Computed values

At the r²SCAN level, Zn₂Pd₈Y (C2/m) shows an imaginary part of the interband dielectric function at 0.5 eV of 73, an imaginary part of the interband dielectric function at 0.75 eV of 50, an imaginary part of the interband dielectric function at 1 eV of 39, an imaginary part of the interband dielectric function at 1.25 eV of 32, an imaginary part of the interband dielectric function at 1.5 eV of 28 and an imaginary part of the interband dielectric function at 2 eV of 22.